DFT results

## Ba$_8$Sr$_6$Ni (space group R-3)
r2SCAN results
volume dependence of the magnetic moment, ∂ln m/∂ln V: 0.09
bulk modulus B: 10.4 GPa